Simulation summary

crystal & case & theory & remark & molecular adsorption energy (negative if bound) [eV] \\
\hline
a-SiO$_2$ with a surface OH coverage of 4.1 per nm² & Mo(CO)6 adsorbed on a full inhibitor layer of trimethoxy(propyl)silane (bound by Si(nPr)(OMe)3 + H* → SiC5H13O2* + CH4O; 2.8 per nm²), less one molecule per cell,, 1.45 nm² surface unit cell & r2SCAN+rVV10 & not checked against measurements; one patch of a glass that a learned potential made; the slab has a lower form & -0.74 \\
clean Ru(0001) & (benzene)(1,3-cyclohexadiene)ruthenium adsorbed on a full inhibitor layer of acetic acid (bound by AcOH → C2H3O2* + ½ H2; 7.6 per nm²), less one molecule per cell,, 1.57 nm² surface unit cell & rev-vdW-DF2//r2SCAN+rVV10 & not checked against measurements & -0.45 \\